Relaxed structures from a DFT study of these cases:
- the reaction Cu(CNCH3)* + CNCH3(g) → Cu(CNCH3)2* at a top Cu atom (originally bonded to 4 Cl) on CuCl2(001)
- the reaction Cu(CNCH3)2* + 2 Cl* → Cu vacancy + CuCl2(CNCH3)2(g) at a top Cu atom (originally bonded to 4 Cl) on CuCl2(001)
- the reaction Cu* + 2 Cl* → Cu vacancy + CuCl2(g) at a top Cu atom (originally bonded to 4 Cl) on CuCl2(001)
- the reaction Cu* + 2 Cl* + 2 CNCH3(g) → Cu vacancy + CuCl2(CNCH3)2(g) at a top Cu atom (originally bonded to 4 Cl) on CuCl2(001)
- the etch reaction CuCl2(s) + 2 CNCH3(g) → CuCl2(CNCH3)2(g) of bulk CuCl2 (C2/m)
- a top Cu atom (originally bonded to 4 Cl) carrying 1 CNCH3 on CuCl2(001)
- a top Cu atom (originally bonded to 4 Cl) carrying 2 CNCH3 on CuCl2(001)

They can include metastable forms and reference structures, such as a clean host or a free molecule. Learned potentials proposed many of the starting structures, and made any amorphous part.

A slab (4 C, 60 Cl, 30 Cu, 6 H and 2 N atoms, net moment 28 μB), relaxed in r2SCAN+rVV10 with the first 30 atoms held:
102
Lattice="13.0369 0 0 -2.5868 12.7777 0 0 0 27.5" pbc="T T F"
Cl 9.778 0.508 6
Cl 6.129 1.36 6
Cl 2.48 2.212 6.001
Cl 11.868 3.064 6
Cl 8.219 3.916 6
Cl 4.57 4.767 6.001
Cl 0.921 5.619 6
Cl 10.309 6.471 6
Cl 6.66 7.323 6.001
Cl 3.011 8.175 6
Cl -0.638 9.027 6
Cl 8.75 9.879 6
Cl 5.101 10.73 6
Cl 1.452 11.582 6
Cl -2.197 12.434 6.001
Cu 4.473 0.582 7.36
Cu 0.824 1.434 7.36
Cu 10.212 2.286 7.36
Cu 6.563 3.138 7.36
Cu 2.914 3.989 7.36
Cu -0.735 4.841 7.36
Cu 8.653 5.693 7.36
Cu 5.004 6.545 7.36
Cu 1.355 7.397 7.36
Cu 10.743 8.249 7.36
Cu 7.094 9.1 7.36
Cu 3.445 9.952 7.36
Cu -0.204 10.804 7.36
Cu 9.184 11.656 7.36
Cu 5.535 12.508 7.36
Cl 12.206 0.656 8.721
Cl 8.554 1.512 8.714
Cl 4.902 2.36 8.715
Cl 1.258 3.21 8.721
Cl 10.648 4.064 8.72
Cl 6.997 4.915 8.717
Cl 3.343 5.767 8.714
Cl -0.3 6.617 8.721
Cl 9.09 7.47 8.72
Cl 5.45 8.313 8.725
Cl 1.788 9.173 8.718
Cl -1.859 10.025 8.72
Cl 7.526 10.884 8.713
Cl 3.876 11.732 8.714
Cl 0.226 12.582 8.717
Cl 4.81 0.25 11.696
Cl 1.21 1.165 11.726
Cl 10.606 2.019 11.727
Cl 6.961 2.803 11.687
Cl 3.805 9.658 11.731
Cl 9.569 11.38 11.742
Cl 5.904 12.259 11.674
Cl 3.287 3.724 11.776
Cl -0.346 4.549 11.768
Cl 8.998 5.434 11.759
Cl 5.415 6.092 11.789
Cl 1.764 7.071 11.788
Cl 11.129 7.915 11.811
Cl 7.654 8.827 11.78
Cl 0.146 10.466 11.76
Cu 8.882 1.267 13.023
Cu 7.197 4.719 12.953
Cu 9.251 7.307 13.031
Cu 7.898 10.606 13.037
Cu 12.605 0.397 13.066
Cu 5.329 1.973 13.053
Cu 1.647 2.926 13.103
Cu 10.983 3.814 13.083
Cu 3.795 5.483 13.146
Cu 0.047 6.355 13.101
Cu 2.231 8.854 13.122
Cu 4.393 11.323 13.142
Cu 0.647 12.209 13.113
Cu -1.462 9.671 13.168
Cl 6.245 10.014 14.344
Cl 7.271 0.444 14.416
Cl 3.655 1.226 14.449
Cl 5.756 3.712 14.428
Cl 8.37 12.367 14.399
Cl 0.036 2.113 14.486
Cl 9.389 2.964 14.456
Cl 2.155 4.66 14.501
Cl 11.49 5.522 14.498
Cl 7.748 6.315 14.52
Cl 4.185 7.213 14.534
Cl 0.543 8.097 14.489
Cl 9.897 8.925 14.535
Cl 2.64 10.64 14.477
Cl -1.03 11.476 14.49
Cu 5.748 6.763 16.205
H 3.433 2.639 16.783
H 7.748 11.032 16.833
C 6.678 8.212 16.889
C 5.009 5.226 16.975
N 7.329 9.088 17.282
H 9.139 10.041 17.322
N 4.384 4.342 17.391
C 8.088 10.254 17.518
C 3.599 3.21 17.697
H 2.641 3.532 18.103
H 4.119 2.591 18.428
H 7.961 10.577 18.55

A slab (4 C, 60 Cl, 30 Cu, 6 H and 2 N atoms, net moment 28 μB), relaxed in r2SCAN+rVV10 with the first 30 atoms held:
102
Lattice="13.0369 0 0 -2.5868 12.7777 0 0 0 27.5" pbc="T T F"
Cl 9.778 0.508 6
Cl 6.129 1.36 6
Cl 2.48 2.212 6.001
Cl 11.868 3.064 6
Cl 8.219 3.916 6
Cl 4.57 4.767 6.001
Cl 0.921 5.619 6
Cl 10.309 6.471 6
Cl 6.66 7.323 6.001
Cl 3.011 8.175 6
Cl -0.638 9.027 6
Cl 8.75 9.879 6
Cl 5.101 10.73 6
Cl 1.452 11.582 6
Cl -2.197 12.434 6.001
Cu 4.473 0.582 7.36
Cu 0.824 1.434 7.36
Cu 10.212 2.286 7.36
Cu 6.563 3.138 7.36
Cu 2.914 3.989 7.36
Cu -0.735 4.841 7.36
Cu 8.653 5.693 7.36
Cu 5.004 6.545 7.36
Cu 1.355 7.397 7.36
Cu 10.743 8.249 7.36
Cu 7.094 9.1 7.36
Cu 3.445 9.952 7.36
Cu -0.204 10.804 7.36
Cu 9.184 11.656 7.36
Cu 5.535 12.508 7.36
Cl 12.205 0.657 8.721
Cl 8.558 1.506 8.722
Cl 4.908 2.359 8.72
Cl 1.256 3.211 8.72
Cl 10.646 4.063 8.719
Cl 6.999 4.912 8.718
Cl 3.341 5.769 8.713
Cl -0.305 6.62 8.714
Cl 9.085 7.473 8.716
Cl 5.449 8.314 8.726
Cl 1.788 9.176 8.715
Cl -1.863 10.032 8.716
Cl 7.526 10.882 8.715
Cl 3.88 11.73 8.719
Cl 0.228 12.587 8.716
Cl 1.187 1.103 11.726
Cl 3.286 3.651 11.74
Cl -0.382 4.515 11.733
Cl 9.002 5.394 11.73
Cl 1.697 7.084 11.686
Cl 11.169 7.918 11.664
Cl 0.228 10.531 11.677
Cl 4.906 0.284 11.765
Cl 10.592 1.964 11.767
Cl 6.988 2.797 11.793
Cl 5.415 6.041 11.757
Cl 7.606 8.802 11.844
Cl 3.853 9.645 11.75
Cl 9.525 11.35 11.775
Cl 5.972 12.15 11.813
Cu 9.328 7.306 12.912
Cu 7.2 4.766 12.99
Cu 3.719 5.459 13.033
Cu 0.028 6.342 13.034
Cu -1.384 9.705 13.004
Cu 12.591 0.333 13.108
Cu 8.914 1.21 13.109
Cu 1.62 2.868 13.068
Cu 10.978 3.781 13.089
Cu 4.276 11.38 13.112
Cu 0.692 12.235 13.105
Cu 5.345 2.039 13.154
Cu 2.337 8.736 13.164
Cu 7.952 10.496 13.204
Cl 2.072 4.646 14.4
Cl 3.973 7.199 14.355
Cl 0.508 8.086 14.429
Cl 10.026 8.949 14.367
Cl -0.983 11.466 14.435
Cl 7.304 0.379 14.497
Cl 3.668 1.247 14.478
Cl 0.02 2.081 14.48
Cl 9.405 2.946 14.498
Cl 5.751 3.82 14.521
Cl 11.489 5.524 14.468
Cl 7.897 6.401 14.486
Cl 2.64 10.6 14.488
Cl 8.412 12.281 14.515
Cl 6.426 9.748 14.715
Cu 7.14 8.243 16.221
H 3.769 4.963 16.571
H -1.295 7.568 16.934
C 5.784 7.176 16.959
C 8.821 8.343 17.052
N 5.037 6.37 17.324
H -1.333 9.275 17.422
C 4.058 5.376 17.538
N 9.907 8.294 17.456
C 11.309 8.282 17.637
H 3.187 5.822 18.017
H 4.466 4.589 18.171
H -1.484 7.996 18.658

A slab (4 C, 60 Cl, 30 Cu, 6 H and 2 N atoms, net moment 6 μB), relaxed in r2SCAN+rVV10 with the first 30 atoms held:
102
Lattice="13.0369 0 0 -2.5868 12.7777 0 0 0 27.5" pbc="T T F"
Cl 9.778 0.508 6
Cl 6.129 1.36 6
Cl 2.48 2.212 6.001
Cl 11.868 3.064 6
Cl 8.219 3.916 6
Cl 4.57 4.767 6.001
Cl 0.921 5.619 6
Cl 10.309 6.471 6
Cl 6.66 7.323 6.001
Cl 3.011 8.175 6
Cl -0.638 9.027 6
Cl 8.75 9.879 6
Cl 5.101 10.73 6
Cl 1.452 11.582 6
Cl -2.197 12.434 6.001
Cu 4.473 0.582 7.36
Cu 0.824 1.434 7.36
Cu 10.212 2.286 7.36
Cu 6.563 3.138 7.36
Cu 2.914 3.989 7.36
Cu -0.735 4.841 7.36
Cu 8.653 5.693 7.36
Cu 5.004 6.545 7.36
Cu 1.355 7.397 7.36
Cu 10.743 8.249 7.36
Cu 7.094 9.1 7.36
Cu 3.445 9.952 7.36
Cu -0.204 10.804 7.36
Cu 9.184 11.656 7.36
Cu 5.535 12.508 7.36
Cl 12.21 0.659 8.72
Cl 8.561 1.5 8.721
Cl 4.906 2.359 8.718
Cl 1.26 3.209 8.721
Cl 10.653 4.064 8.721
Cl 6.999 4.906 8.716
Cl 3.346 5.765 8.714
Cl -0.297 6.614 8.722
Cl 9.093 7.473 8.715
Cl 5.446 8.316 8.723
Cl 1.789 9.172 8.716
Cl -1.861 10.028 8.717
Cl 7.525 10.878 8.715
Cl 3.879 11.731 8.717
Cl 0.233 12.579 8.72
Cl 4.906 0.206 11.72
Cl 7.029 2.715 11.713
Cl 9.08 5.329 11.685
Cl 5.492 5.982 11.714
Cl 1.829 6.993 11.743
Cl 11.235 7.858 11.707
Cl 7.719 8.721 11.727
Cl 3.841 9.62 11.702
Cl 0.242 10.437 11.717
Cl 1.273 1.055 11.759
Cl 10.664 1.908 11.755
Cl 3.351 3.572 11.754
Cl -0.293 4.451 11.752
Cl 9.665 11.294 11.758
Cl 6.017 12.105 11.754
Cu 7.245 4.691 12.876
Cu 9.338 7.256 12.872
Cu 3.832 5.413 13.048
Cu -1.412 9.657 13.047
Cu 12.648 0.29 13.108
Cu 8.975 1.145 13.081
Cu 5.343 1.977 13.054
Cu 1.694 2.834 13.108
Cu 11.062 3.711 13.093
Cu 0.12 6.26 13.075
Cu 2.26 8.789 13.078
Cu 7.964 10.455 13.066
Cu 4.335 11.333 13.081
Cu 0.693 12.191 13.098
Cl 5.821 3.725 14.429
Cl 7.871 6.314 14.418
Cl 4.143 7.268 14.42
Cl 0.595 8.023 14.448
Cl 10.007 8.843 14.424
Cl 2.653 10.587 14.446
Cl 7.348 0.333 14.453
Cl 3.73 1.187 14.475
Cl 0.071 2.04 14.498
Cl 9.446 2.894 14.466
Cl 2.192 4.618 14.464
Cl 11.539 5.453 14.464
Cl 6.232 9.782 14.467
Cl -0.955 11.393 14.469
Cl 8.418 12.227 14.471
Cu 6.088 7.75 15.605
H 4.035 3.598 16.654
C 5.478 6.261 16.712
C 7.452 8.576 16.734
H 9.388 10.905 16.885
N 4.994 5.319 17.171
N 8.317 9.196 17.18
H 10.331 9.481 17.384
C 9.403 10.03 17.536
C 4.338 4.128 17.558
H 5.019 3.511 18.142
H 3.459 4.381 18.148
H 9.306 10.328 18.579

A slab (4 C, 60 Cl, 30 Cu, 6 H and 2 N atoms, net moment 30 μB), relaxed in r2SCAN+rVV10 with the first 30 atoms held:
102
Lattice="13.0369 0 0 -2.5868 12.7777 0 0 0 27.5" pbc="T T F"
Cl 9.778 0.508 6
Cl 6.129 1.36 6
Cl 2.48 2.212 6.001
Cl 11.868 3.064 6
Cl 8.219 3.916 6
Cl 4.57 4.767 6.001
Cl 0.921 5.619 6
Cl 10.309 6.471 6
Cl 6.66 7.323 6.001
Cl 3.011 8.175 6
Cl -0.638 9.027 6
Cl 8.75 9.879 6
Cl 5.101 10.73 6
Cl 1.452 11.582 6
Cl -2.197 12.434 6.001
Cu 4.473 0.582 7.36
Cu 0.824 1.434 7.36
Cu 10.212 2.286 7.36
Cu 6.563 3.138 7.36
Cu 2.914 3.989 7.36
Cu -0.735 4.841 7.36
Cu 8.653 5.693 7.36
Cu 5.004 6.545 7.36
Cu 1.355 7.397 7.36
Cu 10.743 8.249 7.36
Cu 7.094 9.1 7.36
Cu 3.445 9.952 7.36
Cu -0.204 10.804 7.36
Cu 9.184 11.656 7.36
Cu 5.535 12.508 7.36
Cl 12.206 0.656 8.721
Cl 8.558 1.506 8.721
Cl 4.905 2.359 8.718
Cl 1.258 3.21 8.721
Cl 10.649 4.061 8.722
Cl 6.997 4.914 8.715
Cl 3.342 5.768 8.714
Cl -0.299 6.617 8.721
Cl 9.088 7.471 8.716
Cl 5.445 8.317 8.722
Cl 1.786 9.175 8.717
Cl -1.86 10.029 8.718
Cl 7.526 10.883 8.714
Cl 3.878 11.732 8.717
Cl 0.228 12.583 8.718
Cl 4.833 0.275 11.727
Cl 6.971 2.783 11.724
Cl 9.007 5.401 11.71
Cl 11.172 7.919 11.722
Cl 3.756 9.699 11.713
Cl 0.167 10.513 11.726
Cl 1.199 1.125 11.773
Cl 10.598 1.977 11.771
Cl 3.287 3.652 11.772
Cl -0.357 4.524 11.771
Cl 5.425 6.07 11.754
Cl 1.761 7.058 11.773
Cl 7.638 8.782 11.759
Cl 9.585 11.357 11.774
Cl 5.946 12.177 11.775
Cu 7.168 4.758 12.89
Cu 9.273 7.334 12.887
Cu 12.576 0.35 13.127
Cu 8.904 1.226 13.094
Cu 5.274 2.051 13.057
Cu 1.631 2.907 13.125
Cu 10.996 3.776 13.113
Cu 3.768 5.484 13.086
Cu 0.044 6.334 13.092
Cu 2.189 8.863 13.101
Cu -1.487 9.727 13.054
Cu 7.886 10.522 13.091
Cu 4.26 11.401 13.102
Cu 0.614 12.269 13.1
Cl 5.748 3.795 14.438
Cl 7.797 6.389 14.44
Cl 9.936 8.916 14.437
Cl 7.267 0.417 14.465
Cl 3.651 1.26 14.479
Cl -0.005 2.112 14.509
Cl 9.375 2.966 14.486
Cl 2.126 4.68 14.494
Cl 11.469 5.527 14.483
Cl 4.042 7.353 14.462
Cl 0.512 8.096 14.465
Cl 6.109 9.888 14.471
Cl 2.567 10.669 14.462
Cl -1.032 11.473 14.477
Cl 8.35 12.294 14.496
Cu 6.038 7.833 15.589
C 5.463 6.341 16.712
C 7.396 8.683 16.709
H 3.605 3.945 16.864
H 9.341 11.007 16.891
N 5.029 5.373 17.167
N 8.255 9.303 17.166
H 5.183 3.353 17.437
H 10.268 9.574 17.395
C 4.44 4.143 17.539
C 9.342 10.129 17.538
H 4.091 4.202 18.568
H 9.236 10.424 18.581

A molecule (4 C, 2 Cl, 1 Cu, 6 H and 2 N atoms, net moment 1 μB), relaxed in r2SCAN+rVV10:
15
pbc="F F F"
Cu 0.088 0.124 0.289
Cl 1.728 -1.118 1.16
Cl -1.317 1.859 0.388
C 1.268 1.038 -0.898
N 2.022 1.68 -1.495
C 2.943 2.487 -2.194
H 3.934 2.364 -1.759
H 2.637 3.53 -2.12
H 2.967 2.189 -3.241
C -1.262 -1.118 0.805
N -2.067 -1.814 1.258
C -3.047 -2.645 1.841
H -2.577 -3.295 2.578
H -3.803 -2.028 2.323
H -3.514 -3.252 1.066
